Simulation summary

* LaCuGa3 (space group I4mm), (112) surface: RPBE activation barrier E_a for dissociating gaseous H₂ on the surface, calculated with the RPBE functional 0.69 eV, RPBE energy of the H₂ dissociation transition state relative to the gas-phase molecule and clean surface 0.69 eV, E_ads(dissociated H₂, adjacent fragments, RPBE) -0.13 eV
* V₂ThSi₂ (space group I4/mmm, #139): r2SCAN atomic volume 17.9 Å^3/atom